First-principles data

According to DD-RSH-CAM, LuScC3N6 in R3 has a calculated VBM–CBM gap of 5.8 eV.

According to BEEF-vdW, AlGa2Ir2NiTi3 in Amm2 has a near-Fermi-level density of states (DOS, window half-width ≈ 0.2 eV) of 0.343 states/eV per atom.

At the PBEsol+DMFT level, Fe2Ni7 in P-62m (-1.2% (10-10) biaxial strain) shows a largest long-lived d-shell local moment in the paramagnetic state of 2.379 Bohr magnetons and a maximum instantaneous local moment of a d shell of 2.667 Bohr magnetons.

According to r²SCAN, CoS5Ta in Cmcm (remark: doubtful: it includes the strain energy of another functional's geometry) has a formation energy from the elements of -0.6 eV per atom.

At the r²SCAN level, PbSnTe4Zn2 in Pmmm shows a calculated VBM–CBM gap of 0.0 eV.

According to GGA-PBEsol, Zr6WPd in I4/mmm has a mean atomic volume of 20 A^3/atom.

At the SOGGA level, B2InN3 in P63/m shows a calculated min. direct gap of 1.935 eV.

At the GGA-PBEsol level, Fe7Co2 in P-3m1 (+1.5% biaxial strain in the (0001) plane) shows an a-axis length of 4.022 Å, a unit cell dimension c of 7.214 Å, a density of 8.359 g/cc, a mean nearest-neighbor separation of 2.394 Å, a minimum first-shell coordination distance d_min of Co of 2.390 Å and a d_max from Co to its first coordination shell of 2.457 Å.

According to GGA-PBEsol, ordered BaIn2.5Al1.5 in P-4m2 (-1.5% (001) biaxial strain) has a mean atomic volume of 26 A^3/atom.

According to GGA-PBEsol, CuAu-type CuGaTe2 has a mean atomic volume of 27 A^3/atom.

At the SevenNet-l3i5 (machine-learned potential) level, WHf3S4Se4 in R3m shows a second-order elastic constant C44 of 14.40 GPa, a Poisson's ratio (Voigt–Reuss–Hill average) of 0.311, an isotropic aggregate VP of 2.991 km s⁻¹, a polycrystalline transverse sound velocity of 1.567 km s⁻¹ and a Debye temperature ΘD from the average sound velocity of 181.9 K.

At the GGA-PBEsol level, Al4AsN2P in R3m (+2.4% (11-20) biaxial strain) shows a near-Fermi-level density of states (DOS, window half-width ≈ 0.2 eV) of 0.153 states/eV per atom, an E_strain of 11.36 meV/atom and an average in-plane normal stress (+ tensile, − compressive) of 4.810 GPa.